Simulation summary

Crystal  Case  Method  Remark  Shortest F-Hf bond distance [angstrom]  F-Hf bond length (max) [angstrom]
fluorinated monoclinic HfO$_{2}$($\bar{1}$11) surface (18.3 F/nm²)  surface F atom (bonded to 3 Hf; 3.5 Å below the adsorbate-free surface's top heavy atom; one of 2 alike) beside intact adsorbed AlEt3, surface coverage 0.76 nm⁻²  r2SCAN+rVV10  the surface is metastable, as it has a lower form; partly dissociated, with a bond stretched by over 18%; a bond of the surface opens  2.13  2.55